Computed values

Formula & Space group & System & Theory & Remark & Electron effective mass [m_e] \\
\hline
PbSe & - & sheet, -1% uniaxial strain in its plane, at right angles to a shortest lattice vector & r2SCAN meta-GGA & - & 0.14 \\
ZrSi$_2$N$_4$ & R3m & - & GFN1-xTB (tight binding) & doubtful: it relaxed to a cell whose proportions differ from the given one's by over 8% & 2.35 \\
ordered Hf$_{0.75}$Zr$_{0.25}$O$_2$ & P-42m & +1% biaxial strain parallel to (001), zero out-of-plane strain & PW91 & - & 0.87 \\
NaLaPb2O6 & I-42m & - & mBJ & - & 0.25 \\
Mg2ZnO3 & P-3m1 & +1% biaxial strain in the (11-20) plane & optB88-vdW & - & 0.30 \\
Zn4STe2Se & Pmm2 & - & r2SCAN meta-GGA & - & 0.15 \\
Ga$_3$AlP$_3$As & Cm & -1.5% strain applied along the [010] axis & WC & - & 0.39 \\
BaAl$_2$HfO$_6$ & P4/mmm & - & DFT (PBEsol) & - & 0.52 \\
Al2GaInO6 & R3 & - & DFT (PBE) & - & 0.30 \\
K2Na2PBr & P4mm & - & DFT (PBE) & doubtful: the gap is so narrow that the bands may be inverted & 0.12 \\
ordered Mo$_{0.5}$W$_{0.5}$O$_3$ & P4mm & -3.6% strain applied along the [110] axis & DFT (PBE) & doubtful: the cells may differ in a second way, such as a distortion that only some of them made, so their differences needn't come from the stated change & 0.38 \\
Ba2BiNbO6 & Amm2 & - & DFT (PBEsol) & doubtful & 2.93 \\
InGa3Al2P2As4 & P1 & +2% uniaxial strain along [100], other dimensions held & DFT (PBEsol) & - & 0.07 \\
cubic perovskite magnesium titanate & - & - & WC & - & 0.32 \\
ordered In$_{0.5}$Al$_{0.5}$N & Pmn2$_1$ & - & SCAN & - & 0.20 \\
rhombohedral aluminum carbide & R-3m & - & DFT-LDA & - & 0.34 \\
yttrium oxide & R-3c & - & DFT (PBE) & - & 0.50 \\
YInN2 & P3m1 & - & DFT (PBEsol) & - & 0.11 \\
In$_2$Ga$_3$P$_4$As & Imm2 & (010)-plane biaxial strain: +1.6% & r2SCAN meta-GGA & - & 0.07 \\
ordered Ga$_{0.5}$Al$_{0.5}$P & R3m & +3% strain along the [1-100] axis, no transverse cell relaxation & DFT (PBE) & - & 0.13 \\
tin telluride & - & 2D sheet & DFT (PBEsol) & - & 0.09 \\
InAlP2 & Pmn21 & - & SCAN & - & 0.33 \\
Ga$_3$PAs$_2$ & P3m1 & - & RPBE & - & 0.05 \\
InGaAlP$_3$ & Imm2 & - & MS2 & doubtful & 0.17 \\